First-principles data

NaCl-type GaN with 8.33% Li and 8.33% P substitution on the cation sublattice, 0 GPa, Ga40Li4P4N48 quasirandom supercell, single configuration | DFT-PBEsol (remark: the same calculation in r2SCAN+rVV10 missed its lab check) | energy relative to the wurtzite phase: 608.6 meV per formula unit
AlN:Mg,Sn (16.7 and 16.7 cat%, respectively), layered hexagonal structure with the layers fixed flat, 0 GPa, Al32Mg8Sn8N48 quasirandom supercell, single configuration | r2SCAN+rVV10 (remark: not checked against measurements) | energy relative to the wurtzite phase: 219.6 meV per formula unit
NaCl-type GaN with 25% Ca and 25% Ge substitution on the cation sublattice, 0 GPa, Ga24Ca12Ge12N48 quasirandom supercell, single configuration | DFT-PBEsol (remark: the same calculation in r2SCAN+rVV10 missed its lab check) | energy relative to the wurtzite phase: 392.3 meV per formula unit
zinc blende GaN co-doped with 2.08% Li and 4.17% Ti on the cation sites, 0 GPa, Ga45Ti2LiN48 quasirandom supercell, single configuration | DFT (LDA) (remark: not checked against measurements) | energy relative to the wurtzite phase: 18.5 meV per formula unit
rock salt Zn0.67Mg0.33O with S on 8.33% of the anion sites, stress-free, one quasi-random Zn32Mg16O44S4 cell | DFT-PBEsol (remark: the same calculation in r2SCAN+rVV10 missed its lab check) | energy relative to the wurtzite phase: 149.4 meV per formula unit
AlN:B,Y (8.33 and 8.33 cat%, respectively), layered hexagonal structure with the layers fixed flat, 0 GPa, Al40B4Y4N48 quasirandom supercell, single configuration | HSE06 on r2SCAN+rVV10 geometries (remark: not checked against measurements) | energy relative to the wurtzite phase: 267.6 meV per formula unit
zinc blende AlN with Be on 18.8% of the cation sites and compensating vacancies on 6.25% of the N sites, stress-free, one quasi-random Al39Be9N45 cell | DFT-r2SCAN (remark: not checked against measurements) | energy relative to the wurtzite phase: 105.3 meV per formula unit
GaN:Mg,Sn (12.5 and 12.5 cat%, respectively), layered hexagonal structure with the layers fixed flat, 0 GPa, Ga36Mg6Sn6N48 quasirandom supercell, single configuration | r2SCAN+rVV10 (remark: not checked against measurements) | energy relative to the wurtzite phase: 366.8 meV per formula unit
GaN:Sr,Zr (4.17 and 4.17 cat%, respectively), layered hexagonal structure with the layers fixed flat, 0 GPa, Ga44Sr2Zr2N48 quasirandom supercell, single configuration | DFT (LDA) (remark: not checked against measurements) | energy relative to the wurtzite phase: 418.3 meV per formula unit
layered hexagonal (held flat) AlN with C on 4.17% of the anion sites and O on 4.17% of the anion sites, relaxed lattice, Al48C2N44O2 simulation cell | HSE06 on r2SCAN+rVV10 geometries (remark: not checked against measurements) | energy relative to the wurtzite phase: 201.8 meV per formula unit
NaCl-type Zn0.67Mg0.33O with Sc on 4.17% of cation sites, compensated by 2.08% cation-site vacancies, 0 GPa, Zn29Mg16Sc2O48 quasirandom supercell, single configuration | DFT-r2SCAN (remark: the same calculation in r2SCAN+rVV10 missed its lab check) | energy relative to the wurtzite phase: 18.4 meV per formula unit
GaN:Li,Si (8.33 and 16.7 cat%, respectively), layered hexagonal structure with the layers fixed flat, 0 GPa, Ga36Si8Li4N48 quasirandom supercell, single configuration | HSE06 on r2SCAN+rVV10 geometries (remark: not checked against measurements) | energy relative to the wurtzite phase: 479.1 meV per formula unit
rock salt Al0.75Sc0.25N with Si on 8.33% of the cation sites and C on 8.33% of the anion sites, stress-free, one quasi-random Al32Sc12Si4C4N44 cell | DFT-r2SCAN (remark: the same calculation in r2SCAN+rVV10 missed its lab check) | energy relative to the wurtzite phase: 302.0 meV per formula unit
layered hexagonal (held flat) AlN with B on 4.17% of the cation sites and Gd on 4.17% of the cation sites, stress-free, one quasi-random Al44B2Gd2N48 cell | DFT (LDA) (remark: not checked against measurements) | energy relative to the wurtzite phase: 237.1 meV per formula unit
zinc blende GaN with Be on 12.5% of the cation sites and Ti on 12.5% of the cation sites, stress-free, one quasi-random Ga36Be6Ti6N48 cell | DFT-r2SCAN (remark: not checked against measurements) | energy relative to the wurtzite phase: -2.1 meV per formula unit
GaN:Li,Ta (12.5 and 12.5 cat%, respectively), layered hexagonal structure with the layers fixed flat, 0 GPa, Ga36Li6Ta6N48 quasirandom supercell, single configuration | DFT-PBEsol (remark: not checked against measurements) | energy relative to the wurtzite phase: 183.7 meV per formula unit
zinc blende AlN co-doped with 8.33% Zn and 8.33% Sn on the cation sites, 0 GPa, Al40Zn4Sn4N48 quasirandom supercell, single configuration | DFT-PBEsol (remark: not checked against measurements) | energy relative to the wurtzite phase: 17.5 meV per formula unit
AlN:Li,Ta (8.33 and 8.33 cat%, respectively), layered hexagonal structure with the layers fixed flat, 0 GPa, Al40Li4Ta4N48 quasirandom supercell, single configuration | r2SCAN+rVV10 (remark: not checked against measurements) | energy relative to the wurtzite phase: 72.0 meV per formula unit
vacancy-compensated Al-doped Zn0.67Mg0.33O in the layered hexagonal phase, kept flat, with 12.5% Al and 6.25% vacancies per cation site, 0 GPa, Zn23Mg16Al6O48 quasirandom supercell, single configuration | HSE06 on r2SCAN+rVV10 geometries (remark: not checked against measurements) | energy relative to the wurtzite phase: 21.0 meV per formula unit
GaN:Sr,Ge (8.33 and 8.33 cat%, respectively), layered hexagonal structure with the layers fixed flat, 0 GPa, Ga40Sr4Ge4N48 quasirandom supercell, single configuration | DFT (LDA) (remark: not checked against measurements) | energy relative to the wurtzite phase: 437.6 meV per formula unit
rock-salt phase of ZnO containing 8.33 at.% Li (cation basis) with a compensating O-site vacancy fraction of 4.17%, 0 GPa, Zn44Li4O46 quasirandom supercell, single configuration | DFT (LDA) (remark: the same calculation in r2SCAN+rVV10 missed its lab check) | energy relative to the wurtzite phase: 141.1 meV per formula unit
GaN:Li,Zr (12.5 and 25 cat%, respectively), layered hexagonal structure with the layers fixed flat, 0 GPa, Ga30Zr12Li6N48 quasirandom supercell, single configuration | DFT (LDA) (remark: not checked against measurements) | energy relative to the wurtzite phase: 131.6 meV per formula unit
rock salt AlN with Li on 2.08% of the cation sites and Si on 4.17% of the cation sites, stress-free, one quasi-random Al45Si2LiN48 cell | DFT-r2SCAN (remark: the same calculation in r2SCAN+rVV10 missed its lab check) | energy relative to the wurtzite phase: 350.4 meV per formula unit
halite-structured Al0.67Sc0.33N with a cation-site Zn occupancy of 2.08% and an anion-site O occupancy of 2.08%, 0 GPa, Al31Sc16ZnN47O quasirandom supercell, single configuration | DFT (LDA) (remark: the same calculation in r2SCAN+rVV10 missed its lab check) | energy relative to the wurtzite phase: 13.1 meV per formula unit
zinc blende phase of Al0.75Sc0.25N with 2.08% of the cations and 2.08% of the N atoms removed to form compensating vacancies, 0 GPa, Al35Sc12N47 quasirandom supercell, single configuration | DFT-PBEsol (remark: not checked against measurements) | energy relative to the wurtzite phase: 118.2 meV per formula unit